Computed values

formula & space group & method & ΔH_f [eV per atom] \\
\hline
RaCu2O4 & I41/a & DFT (r2SCAN) & -1.34 \\
orthorhombic Rb3Au7 & #65 & DFT (r2SCAN) & -0.31 \\